First-principles data

- Mg3Cd3Se4Te2 (space group #156), neutral Cd on the Te site (next to 4 Cd), 48-atom cell, μi = μi(pure element): LDA (remark: doubtful: it includes the strain energy of another functional's geometry) formation energy E_f 2.8 eV
- InSb (indium antimonide) (space group #136), (101) facet, 12.0 Å thick: HSE06 valence band maximum below the vacuum level 5.0 eV; vs lab value: InSb (F-43m): ionisation energy = 4.8 eV (photoemission threshold)
- Ti3WAl2C2 (space group #156), neutral Al on the C site (next to 6 Ti), periodic cell with 32 atoms: mBEEF N(E) within ~0.4 eV of EF 0.440 states/eV per atom
- BaTaNO2 (space group #74): LDA (remark: doubtful: it includes the strain energy of another functional's geometry) heat of formation -2.7 eV atom⁻¹